Computed values

Calculations on a C atom (in C6H15O3Ti; bonded to H, O and 2 C; one of 2 alike) of the adsorbed product of the step O-Ti(OiPr)3* + H2O → O-Ti(OH)(OiPr)2* + iPrOH (earlier: Ti(OiPr)4 binds at O-H and loses OiPr as iPrOH) on amorphous InGaZnO4 with 6.9 OH groups/nm² (surface coverage 0.86 nm⁻²) with r2SCAN on r2SCAN+rVV10 geometries (remark: one small patch, and a learned potential made the glass; the surface is metastable, as it has a lower form; the product may have lower forms) yield a Bader charge of C (ground state) of 0.58 e, a Bader charge of C (with the core hole, counting its charge) of -0.51 e, an adsorbate's gain of Bader electrons with the core hole (which overstates the charge transfer) of 0.19 and a range of the initial-state C 1s shifts over the like atoms (highest less lowest) of 0.10 eV.
Calculations on an ordered substitutional alloy with Mn occupying 1/8 of the In sites in indium phosphide (InP) in F-43m (neutral In7MnP8 supercell, space group F-43m, uniaxial tension along [111], all other stress components relaxed) with DFT-r2SCAN (remark: not checked against measurements; earlier instabilities weren't tested) yield an ideal tensile strength (first peak of the true stress) of 13.0 GPa, an engineering tensile strain at the peak stress of 17.5 % and a change in the ideal tensile strength from the pure host's of 3.0 %.
With HSE06-D3(BJ)//r2SCAN+rVV10, we obtain for the reaction Zr* + 4 F* + CO(g) → Zr vacancy + ZrF4(CO)(g) at a top Zr atom (originally bonded to 6 F) on amorphous-state ZrF4 (simulation cell with a 1.39 nm² cross-section parallel to the surface) (remark: not checked against measurements; one site of one small amorphous model) an overall reaction energy per atom removed of 2.44 eV.
Calculations on a vanadium atom occupying an Y lattice site in bixbyite yttria (Y site, CN = 6 (O), d_avg = 2.28 Å, M = 1 μB (q = +3), 0 μB (q = +2)) with HISS yield a mass-weighted displacement ΔQ between the charge states (+3/+2) of 3.22 amu^½ Å and a largest displacement of an atom between the charge states (+3/+2) of 0.23 Å.